First-principles data

orthorhombic CCePRu$_{2}$ (space group #63) by DFT (r2SCAN) → magnetization M 0.0 μ_B/atom